Simulation summary

## the reaction Si3H8* → SiH3SiH2SiH2* + H* on Si-terminated NbSi2(10-12) precovered with 16.9 Nb per nm², 1.53 nm² cell
harmonic transition-state theory on optB88-vdW//rev-vdW-DF2 results
remark: the same calculation in rev-vdW-DF2 missed its lab check on clean surfaces' barriers; the surface itself rearranges; the layer rearranges into a lower form than its reference; an adsorbed state may be short-lived; the layer is metastable; no saddle, as the path falls straight to the products; may be too fast, as any rise to the separated fragments isn't counted; a reactant or product has no intact minimum; further bonds break past the saddle
log10 of the site-normalized backward rate constant in s⁻¹ at unit coverages, 300 °C: -8.1

## reaction W((CH3)3CN)* → W(CH3C(CH2)(CH3)N)* + H* on W(110)
harmonic transition-state theory on r2SCAN+rVV10//rev-vdW-DF2 results
remark: the same calculation in rev-vdW-DF2 missed its lab check on barriers; the barrier may be too low, as DFT didn't follow the whole path
log10 of the site-normalized backward rate constant in s⁻¹ at unit coverages, 300 °C: 3.6

## reaction Ir(C2H4)2(Cp)* → Ir(cyclo[CCHCHCHCH])(C2H4)2* + H* on Ir(100)
harmonic transition-state theory on r2SCAN+rVV10//rev-vdW-DF2 results
remark: the same calculation in rev-vdW-DF2 missed its lab check on barriers; an adsorbate's ring lies on the surface, and has nearly left its metal
log10 of the site-normalized backward rate constant in s⁻¹ at unit coverages, 300 °C: -24.7

## SiH2Cl2* → SiH2Cl* + Cl*, Co/Si-terminated CoSi(100), 2.6 acac nm⁻² precoverage, 1.56 nm² cell, acac: acetylacetonate
harmonic transition-state theory on r2SCAN+rVV10//rev-vdW-DF2 results
remark: the same calculation in rev-vdW-DF2 missed its lab check on clean surfaces' barriers; the barrier may be too low, as DFT didn't follow the whole path; the slab's lower magnetic state isn't used
log10 of the site-normalized backward rate constant in s⁻¹ at unit coverages, 300 °C: 0.6
log10 of the reactive sticking coefficient at 300 °C, neglecting site blocking by the layer: -6.9

## Si2H6* → SiH3SiH2* + H* on Br-precovered, Si-terminated tetragonal MoSi2(112) (6.5 Br/nm²), slab cell with a surface area of 1.24 nm²
harmonic transition-state theory on RPBE//rev-vdW-DF2 results
remark: the surface itself rearranges; the layer rearranges into a higher form than its reference, and a lower one may exist; the layer has a lower arrangement that the search missed
log10 of the site-normalized backward rate constant in s⁻¹ at unit coverages, 300 °C: 2.0

## reaction Si2H6* + Cl* → SiH3SiH2* + HCl* on Si-terminated Mo5Si3(110)
harmonic transition-state theory on optB88-vdW//rev-vdW-DF2 results
remark: the same calculation in rev-vdW-DF2 missed its lab check on barriers; only an estimate, as no saddle converged; a reactant or product has no intact minimum
log10 of the site-normalized backward rate constant in s⁻¹ at unit coverages, 300 °C: 9.4

## loss of one O atom from adsorbed N2O to the Mo(110) surface, leaving N2* and O*, at a CO precoverage of 10.7 per nm², slab cell with a surface area of 1.12 nm²
harmonic transition-state theory on optB88-vdW//rev-vdW-DF2 results
remark: the same calculation in rev-vdW-DF2 missed its lab check on clean surfaces' barriers; the layer rearranges into a higher form than its reference, and a lower one may exist
log10 of the site-normalized backward rate constant in s⁻¹ at unit coverages, 300 °C: -10.1

## Al(CH3)3 + RuF5 → Al(CH3)3F + RuF4 reaction with all species adsorbed on Al/Ru-terminated RuAl(110)
harmonic transition-state theory on rev-vdW-DF2 results
remark: this method missed its lab check on barriers; a bond is so stretched that an adsorbate may be little more than its pieces; only an estimate, as no saddle converged
log10 of the site-normalized backward rate constant in s⁻¹ at unit coverages, 300 °C: -3.5

## CH3CHCH2* → CH2CHCH2* + H* on Al/Cu-terminated θ-CuAl2(101)
harmonic transition-state theory on r2SCAN+rVV10//rev-vdW-DF2 results
remark: the same calculation in rev-vdW-DF2 missed its lab check on barriers; the surface itself rearranges
log10 of the site-normalized backward rate constant in s⁻¹ at unit coverages, 300 °C: 6.5

## HCOOH(ads) → CHOH(ads) + O(ads) on Ru(0001) with 1.3 nm⁻² of preadsorbed hexafluoroacetylacetonate, 1.59 nm² cell, hfac: hexafluoroacetylacetonate
harmonic transition-state theory on r2SCAN+rVV10//rev-vdW-DF2 results
remark: the same calculation in rev-vdW-DF2 missed its lab check on clean surfaces' barriers
log10 of the site-normalized backward rate constant in s⁻¹ at unit coverages, 300 °C: -2.0

## the reaction Si3H8* → SiH3SiHSiH3* + H* on Ni/Si-terminated NiSi(111) precovered with 0.6 iPr-dad per nm², 1.54 nm² cell, iPr-dad: 1,4-diisopropyl-1,4-diazabutadiene
harmonic transition-state theory on r2SCAN+rVV10//rev-vdW-DF2 results
remark: the same calculation in rev-vdW-DF2 missed its lab check on clean surfaces' barriers; getting through the layer probably has a higher barrier; no saddle, as the path falls straight to the products
log10 of the site-normalized backward rate constant in s⁻¹ at unit coverages, 300 °C: 0.2
log10 of the reactive sticking coefficient at 300 °C, neglecting site blocking by the layer: 0.0

## dissociation step *Co(CH2CCH2)(CO) → *Co(CO) + *CH2CCH2 on the (0001) facet of Co
harmonic transition-state theory on rev-vdW-DF2 results
remark: this method missed its lab check on barriers; a ligand is bound by another atom than usual; the program warned about an electronic state; the saddle has no imaginary mode on a rigid slab
log10 of the site-normalized backward rate constant in s⁻¹ at unit coverages, 300 °C: 11.9

## reaction TaCp(CO)2* → TaCp(CO)* + CO* on N-terminated ε-TaN(10-11)
harmonic transition-state theory on RPBE//rev-vdW-DF2 results
log10 of the site-normalized backward rate constant in s⁻¹ at unit coverages, 300 °C: 10.1

## Si3H8* → SiH3SiH2SiH2* + H* elementary reaction on Si-terminated IrSi ((011) facet, axes b < a < c) with an Si precoverage of 7.6 per nm², slab cell with a surface area of 1.57 nm²
harmonic transition-state theory on RPBE//rev-vdW-DF2 results
log10 of the site-normalized backward rate constant in s⁻¹ at unit coverages, 300 °C: 2.0
log10 of the reactive uptake coefficient per gas-surface collision at T = 300 °C: -11.3

## surface reaction Mo(NH)I(ads) → MoI(ads) + NH(ads) on Mo/N-terminated β-Mo2N(001)
harmonic transition-state theory on RPBE//rev-vdW-DF2 results
remark: a lower path, on which other bonds change too, may exist
log10 of the site-normalized backward rate constant in s⁻¹ at unit coverages, 300 °C: 5.8

## reaction Zr(CH3O)(MeCp)2(CH3)* → Zr(cyclo[C(CH3)CHCCHCH])(CH3O)(MeCp)(CH3)* + H* on Al-terminated D023-ZrAl3(110)
harmonic transition-state theory on RPBE//rev-vdW-DF2 results
log10 of the site-normalized backward rate constant in s⁻¹ at unit coverages, 300 °C: 1.2
log10 of the reactive uptake coefficient per gas-surface collision at T = 300 °C: -17.6

## reaction Rh(EtCp)(cod)* + O* → Rh(cyclo[CH2CH2CHCHCH2CHCHCH])(EtCp)* + OH* on Rh(100), cod: 1,5-cyclooctadiene
harmonic transition-state theory on r2SCAN+rVV10//rev-vdW-DF2 results
remark: the same calculation in rev-vdW-DF2 missed its lab check on barriers; a bond is so stretched that an adsorbate may be little more than its pieces; a lower path, on which other bonds change too, may exist
log10 of the site-normalized backward rate constant in s⁻¹ at unit coverages, 300 °C: -20.0

## Ni(CH2CHCH2)2* → Ni(CH2CHCH2)* + CH2CHCH2* on Ni-precovered, Si-terminated NiSi2(111) (15.6 Ni/nm²), slab cell with a surface area of 1.15 nm²
harmonic transition-state theory on r2SCAN+rVV10//rev-vdW-DF2 results
remark: the same calculation in rev-vdW-DF2 missed its lab check on clean surfaces' barriers; an earlier saddle may be higher
log10 of the site-normalized backward rate constant in s⁻¹ at unit coverages, 300 °C: 10.7
log10 of the reactive uptake coefficient per gas-surface collision at T = 300 °C: 0.0

## the reaction SiBr2Cl2* → SiBrCl2* + Br* on Si-terminated HfSi(210) (axes b < c < a)
harmonic transition-state theory on RPBE//rev-vdW-DF2 results
log10 of the site-normalized backward rate constant in s⁻¹ at unit coverages, 300 °C: -7.7
log10 of the reactive uptake coefficient per gas-surface collision at T = 300 °C: -8.2

## the reaction WOCl4* → WOCl3* + Cl* on Si-terminated tetragonal WSi2(112) precovered with 12.1 O per nm², 1.24 nm² cell
harmonic transition-state theory on rev-vdW-DF2 results
remark: this method missed its lab check on clean surfaces' barriers; the surface itself rearranges; the layer rearranges into a higher form than its reference, and a lower one may exist; an adsorbed state may be short-lived; the barrier may be far too high, as the path may not begin at the reactant's lowest pose; may include a further rebuilding of the surface; a lower path, on which other bonds change too, may exist
log10 of the site-normalized backward rate constant in s⁻¹ at unit coverages, 300 °C: 5.1

## SiH2Cl2* → SiHCl2* + H* on Si-terminated C54-TiSi2(111) with 5.9 I/nm² preadsorbed, slab cell with a surface area of 1.36 nm²
harmonic transition-state theory on optB88-vdW//rev-vdW-DF2 results
remark: the same calculation in rev-vdW-DF2 missed its lab check on clean surfaces' barriers; the surface itself rearranges; an adsorbed state may be short-lived; the layer has a lower arrangement that the search missed; counts from the reactant's rearranged layer; the top may be too high, as its layer is in a higher form than the reactant's
log10 of the site-normalized backward rate constant in s⁻¹ at unit coverages, 300 °C: 5.3

## SiH4* → SiH3* + H* elementary reaction on Si-terminated PtSi ((011) facet, axes b < a < c) with an Si precoverage of 15.8 per nm², slab cell with a surface area of 1.58 nm²
harmonic transition-state theory on r2SCAN+rVV10//rev-vdW-DF2 results
remark: the same calculation in rev-vdW-DF2 missed its lab check on clean surfaces' barriers; the surface itself rearranges; the layer rearranges into a lower form than its reference; an adsorbed state may be short-lived; the search may have missed a lower arrangement of the layer
log10 of the site-normalized backward rate constant in s⁻¹ at unit coverages, 300 °C: -2.4